Calculated properties

LiNaMoO$_4$ (I$\bar{4}$) | PBEsol | shear modulus (Hill average): 8.05 GPa | Young's modulus (Hill average): 22.16 GPa | elastic constant C11: 38.63 GPa | elastic constant C12: 23.48 GPa | elastic constant C13: 27.11 GPa
In$_2$Ga$_2$PSb$_3$ (Cm) | SevenNet-l3i5 (machine-learned potential) | shear modulus (Hill average): 19.44 GPa | Young's modulus (Hill average): 50.08 GPa | Poisson's ratio (Hill average): 0.288 | Vickers hardness (empirical estimate): 2.935 GPa | longitudinal speed of sound in a polycrystal: 3.537 km/s | transverse speed of sound in a polycrystal: 1.930 km/s
RhCo$_4$ (R$\bar{3}$m) | HSE06 | volume: 12.2 Å³/atom
LiInAs (P-3m1) | PET-MAD-S 1.6 (machine-learned potential) | bulk modulus: 44 GPa
K2CdSiTe4 (I-42m) | SCAN | formation energy: -0.70 eV/atom
PbSi3C6 (Cm), at 10 GPa | AM05 | density of states within about 0.2 eV of the Fermi level: 0.177 states/eV per atom
Li6TePo2 (Immm) | HSE06 | theoretical band gap: 2.87 eV
LaSeO3H (P21/m) | r²SCAN | mean electron effective mass: 3.00 m_e